We ran r2SCAN+rVV10 on BiSiTe$_3$ [R$\bar{3}$, No. 148] (at T = 300 K) and found that its frequency below which heat is carried in 100 nm grains (50%) is 30 cm-1 and its frequency below which heat is carried in 100 nm grains (90%) is 82 cm-1.
We ran r2SCAN with spin–orbit coupling on electrons in Ag2Te4O11 [P-1] and found that its highest power factor over relaxation time (with a coefficient of at least 100 microvolt per K, 300 K) is 7.7 ×10¹⁰ W/(m K² s).
We ran r2SCAN+rVV10 on BiMnBaF [P4/nmm, No. 129] (at T = 300 K) and found that its lattice thermal conductivity is 4.1 W/(m K), its isotopically pure lattice thermal conductivity is 4.1 W/(m K), its lattice thermal conductivity in 100 nm grains is 2.6 W/(m K), its lattice thermal diffusivity is 2.6 mm²/s, its isochoric heat capacity is 1.58 MJ/(m³ K) and its heat capacity weighted anharmonic linewidth percent of frequency is 1.5.
We ran r²SCAN on TaTiC$_2$ [R$\bar{3}$m, No. 166] and found that its plasma energy (a) is 6.3 eV and its plasma energy (c) is 6.5 eV.